Simulation summary

compound & system & theory & remark & result \\
\hline
dimerized Si(100)-(2×1), θ(H) = 1 ML, one H on every dimer atom & reaction Si-H* + B2H6 → Si-B2H5* + H2 (ligand exchange on a hydrogen-ended surface), slab model with a 1.18 nm² lateral cell & transition-state theory on RPBE//r²SCAN+rVV10 & not checked against measurements; other bonds change too & log10 of the reaction rate per free site in s⁻¹ from the gas at 1 Torr and 100 °C -20.2; log10 of the reaction rate per free site in s⁻¹ from the gas at 1 Torr and 200 °C -15.4; log10 of the reaction rate per free site in s⁻¹ from the gas at 1 Torr and 300 °C -12.2; log10 of the reaction rate per free site in s⁻¹ from the gas at 1 Torr and 400 °C -9.9 \\
otherwise H-terminated Si(001)-(2×1) & reaction GeCl4(g) → GeCl3* + Cl* (dissociative adsorption) at the two atoms of one dimer (bare Ge and bare Ge), slab model with a 2.36 nm² lateral cell & transition-state theory on HSE06-D3(BJ)//r²SCAN+rVV10 & r2SCAN+rVV10 missed its lab check on barriers & log10 of the reaction rate per free site in s⁻¹ from the gas at 1 Torr and 400 °C 3.8; log10 of the reaction rate per free site in s⁻¹ from the gas at 1 Torr and 600 °C 3.4; log10 of the reaction rate per free site in s⁻¹ from the gas at 1 Torr and 800 °C 3.1; log10 of the reaction rate per free site in s⁻¹ from the gas at 1 Torr and 1000 °C 3.0; log10 of the rate constant in s⁻¹ from the adsorbed state at 400 °C 10.8; log10 of the rate constant in s⁻¹ from the adsorbed state at 600 °C 11.1 \\
α-cristobalite SiO2(101) with 4.9 F per nm² & ligand transfer F* + SiCl2(CH3)2 → Cl* + SiFCl(CH3)2, which hands Cl to a top Si atom (originally bonded to 3 O and 1 F), 1.63 nm² cell & transition-state theory on HSE06-D3(BJ)//r²SCAN+rVV10 & r2SCAN+rVV10 missed its lab check on barriers & log10 of the reaction rate per free site (s⁻¹) from the gas at 1 Torr and 150 °C -18.0; log10 of the reaction rate per free site (s⁻¹) from the gas at 1 Torr and 250 °C -14.5; log10 of the reaction rate per free site (s⁻¹) from the gas at 1 Torr and 350 °C -12.0; log10 of the rate constant (s⁻¹) from the adsorbed state at 150 °C -11.3; log10 of the rate constant (s⁻¹) from the adsorbed state at 250 °C -6.9; log10 of the rate constant (s⁻¹) from the adsorbed state at 350 °C -3.9 \\
(2×1) phase of Cl-covered Ge(001) & reaction H(g) + Cl* → HCl(g) (abstraction by a radical) at a surface Ge atom, slab model with a 2.56 nm² lateral cell & transition-state theory on HSE06-D3(BJ)//r²SCAN+rVV10 with a ωB97M-V cluster correction & r2SCAN+rVV10 missed its lab check on barriers & log10 of the reaction rate per free site in s⁻¹ from the gas at 1 Torr and 300 °C 3.7; log10 of the reaction rate per free site in s⁻¹ from the gas at 1 Torr and 400 °C 4.1; log10 of the reaction rate per free site in s⁻¹ from the gas at 1 Torr and 500 °C 4.4 \\